According to DFT-r2SCAN, PbAg<sub>2</sub>S<sub>2</sub> [#164] has an average volume per atom of 22 A^3/atom. At the SOGGA level, PbSi<sub>2</sub>Ge<sub>2</sub> [#8] shows an average volume per atom of 24 A^3/atom. At the r2SCAN+SOC level, ordered Hf<sub>0.5</sub>Ti<sub>0.5</sub>WSi<sub>2</sub> [#6] shows an average volume per atom of 15 A^3/atom. According to DFT (LDA), PdIn2 [Fm-3m] has an average volume per atom of 21 A^3/atom.